crystal, symmetry, system, functional, remark, vacuum work function [eV], measured
PbGeSi6C6Sn2, Pm, "sheet, 2 layers", LDA, doubtful, 4.0, -
NbSiC2, P3m1, "(11-20) surface, 8.0 Å film", PBE, -, 4.2, -
PdNb₂S₃Se₃, -, "neutral Va(Se) (site 1 of 3) in a sheet, 27-atom cell", r2SCAN, doubtful, 5.4, -
VO₂, -, "thin (100)-oriented layer, about 9 Å thick", PBEsol, -, 5.8, -
TaN, -, "thin (101̄0)-oriented layer, about 8 Å thick, with W for the outermost Ta", HSE06, doubtful: this k-mesh is coarse for a metal, 4.5, -
(110)-oriented LiZn surface, "Pm3̄m, cubic", 8.6 Å film, PBE+D3, -, 3.3, -
Fe₃Ni₂, -, "thin (0001)-oriented layer, about 8 Å thick ({111} on the underlying cubic axes), with Mo for the outermost Fe", PBEsol, doubtful, 3.0, -
TaCo₃, -, "thin (0001)-oriented layer, about 10 Å thick", PBEsol, -, 5.0, -
(112̄0)-oriented PtAu surface, "P6̄m2, hexagonal", 9.7 Å film, PBEsol, -, 5.3, -
(001)-oriented ordered Hf₀.₅Ti₀.₅Si₂ surface, "C2/m, monoclinic", 19.2 Å film, LDA, -, 4.7, -
(101̄0)-oriented ordered Sc₀.₅In₀.₅N surface, "R3̄m, rhombohedral", 4.7 Å film, r2SCAN+D3(BJ), -, 3.7, -
(001)-oriented ZrPtSi surface, "Pnma, orthorhombic", 7.5 Å film, PW91, -, 4.0, -
SnGeTe3Se, -, sheet, PBEsol, doubtful, 5.1, -
Ta₂Nb₂SSe₇, "Cm, monoclinic", "two-dimensional (2D) nanosheet, 2 layers", PBEsol, doubtful, 4.9, -
(101̄0)-oriented TiMoN₂ surface, "P3̄m1, trigonal", 9.7 Å film, PBE, -, 4.1, -
rock-salt LuBi, Fm-3m, "(001) surface, 9.2 Å film", r2SCAN, -, 3.7, -
(001)-oriented fcc Fe surface, "Fm3̄m, cubic", 3.5 Å film, PBEsol, not the ground state, 4.5, "Fe (γ, Fm-3m): work function 4.68 eV (photoelectric)"
ZrSnTe4, -, sheet, PBEsol, -, 5.3, -
PdTa₂S₅Se, "Cm, monoclinic", "two-dimensional (2D) nanosheet, 2 layers", PBE+D3(BJ), doubtful, 5.4, -
(112̄0)-oriented MnFeNi surface, "P3m1, trigonal", 4.9 Å film, vdW-DF-C09, doubtful, 4.3, -
rhombohedral graphite (C), "R3̄m, rhombohedral", "two-dimensional (2D) nanosheet, 3 layers", rev-vdW-DF2, -, 4.4, "C (graphene): work function 4.5 eV (monolayer, neutral graphene)"
CoFe, Cmme, "(110) surface, 9.1 Å film", PBEsol, -, 4.5, -
MoAl12, Im-3, "(001) surface, 11.3 Å film", rev-vdW-DF2, -, 4.2, -
MnBiSbTe₄, -, "Si(Sb) in a sheet, 1 in 4", PBEsol, doubtful, 4.4, -
CoNiB2, Pmn21, "(100) surface, 7.4 Å film", PBEsol, -, 5.4, -
(112̄0)-oriented Mo₃CrN₄ surface, "P6̄m2, hexagonal", 7.0 Å film, LDA, doubtful, 4.7, -
(100)-oriented Co₂ZrSi₂ surface, "I4/mmm, tetragonal", 7.4 Å film, PBEsol, -, 4.6, -
ThTl₃, -, "thin (111)-oriented layer, about 11 Å thick", PBEsol, -, 3.8, -
CuGaO2, R3m, "sheet, 2 layers", rev-vdW-DF2, doubtful, 4.9, -
NbWTe₂Se₂, -, two-dimensional (2D) nanosheet, PBEsol, -, 5.0, -
NbSSe, -, "Br(Se) in a sheet, 8.33% Br", RPBE, doubtful, 5.7, -
(112̄0)-oriented Co₃Ge₂ surface, "P6̄m2, hexagonal", 5.8 Å film, PBE, -, 4.8, -